compound  space group  case  method  computed energy band gap [eV]  experiment
Hg3 Se2 Te1  Imm2, orthorhombic  -  HSE06 hybrid DFT  0.00  -
B2 Li4 Mn1 O6  Pnnm, orthorhombic  -  HSE06 hybrid DFT  4.88  -
CdTe (cadmium telluride)  -  start: HSE06  GW (G0W0@HSE06)  1.96  band gap = 1.44 eV (β, 300 K)
C1 Ta2 Zr1  Cmmm, orthorhombic  -  r2SCAN+rVV10  0.00  -
ZnSe (zinc selenide)  -  -  HSE06 hybrid DFT  2.48  band gap = 2.67 eV (300 K, direct)
NiNb2O6 (nickel niobate)  Pbcn, orthorhombic  -  r2SCAN+U  3.16  band gap = 2.2 eV (columbite-type orthorhombic)
Bi4 In1 S7  Cm, monoclinic  -  r2SCAN+rVV10  0.00  -
Al8 As1 Mg8 N7 O8  P1, triclinic  -  HSE06 hybrid DFT  3.38  -